low quartz (silicon(IV) oxide), Pt_Si defect, charge +1, spin 1/2, about C2 symmetry, nucleus: O with 2 Si at 1.60 to 1.61 Å, 4.27 Å from the atom with the most spin, mean of 2 alike
functional: HSE06 hybrid DFT
remark: the ground state is unsure
principal ¹⁷O hyperfine value (smallest in size): -1.25 MHz
principal ¹⁷O hyperfine value (middle in size): -1.43 MHz
principal ¹⁷O hyperfine value (largest in size): -10.2 MHz
core-polarization part of the isotropic ¹⁷O hyperfine coupling: 2.27 MHz

amorphous InGaZnO4, Ga atom (bonded to 4 O at 1.83 to 1.93 Å), defect-free, quenched sample 4
functional: HSE06 on r²SCAN geometries
remark: such values missed their lab check; a learned potential made the glass
quadrupole coupling C_Q of ⁷¹Ga: 20.4 MHz